First-principles data

When the recoil ejection of F from the surface of initially bare cubic TaN(100), then modified (added F: 1.3 per nm²) (6.29 eV F recoil perpendicular to and away from the surface, outermost site, 1 F–Ta surface bond, cell area 0.77 nm², 0 K, one run) is calculated with r2SCAN molecular dynamics (remark: the fragment may still share charge with the slab where its flight was stopped), the rise of the F (at 7 fs) is 0.54 Å, the rise of the F (at 15.13 fs) is 1.07 Å, the rise of the F (at 23.03 fs) is 1.51 Å, the rise of the F (at 33.92 fs) is 2.05 Å and the rise of the F (at 46.02 fs) is 2.58 Å.
We ran r2SCAN molecular dynamics on the recoil ejection of F from the surface of non-crystalline HfO₂ bearing 6.7 OH nm⁻², then with F in place of OH at 3.3 nm⁻² (F atom 1.93 Å below the topmost atom, with 2 F-Hf bonds to the surface, 9.932 eV recoil along the outward surface normal, 1.19 nm² cell, 0 K, single trajectory) (remark: the fragment may still share charge with the slab where its flight was stopped; a learned potential made the glass) and found that its rise of the F (at 5.42 fs) is 0.54 Å, its rise of the F (at 11.14 fs) is 1.08 Å, its rise of the F (at 16.38 fs) is 1.52 Å, its rise of the F (at 23.51 fs) is 2.05 Å, its rise of the F (at 31.67 fs) is 2.58 Å and its rise of the F (at 39.13 fs) is 3.02 Å.